Computed values

HSE06 run on c-Si, complex of a substitutional Pt atom and a substitutional As atom, charge 0, spin 1/2, about Cs symmetry, nucleus: Si with 3 Si at 2.34 to 2.36 Å and 1 As at 2.38 Å, 3.88 Å from the atom with the most spin, mean of 2 alike (remark: the isotropic part lacks core polarization) finished: smallest-magnitude principal value of the ²⁹Si hyperfine tensor = -10.5 MHz, median-magnitude eigenvalue of A(²⁹Si) = -10.7 MHz, largest-magnitude principal value of the ²⁹Si hyperfine tensor = -16.9 MHz
HSE06 run on 4H-SiC, complex of a Si vacancy and substitutional Ti on the Si site, 4H polytype, charge -3, spin 1/2, on the hexagonal site of Si and the quasi-cubic site of Si, about C1 symmetry, nucleus: Si with 4 C at 1.83 to 1.90 Å, 1.83 Å from the atom with the most spin (remark: the isotropic part lacks core polarization) finished: smallest-magnitude principal value of the ²⁹Si hyperfine tensor = 30.0 MHz, median-magnitude eigenvalue of A(²⁹Si) = 30.1 MHz, largest-magnitude principal value of the ²⁹Si hyperfine tensor = 32.2 MHz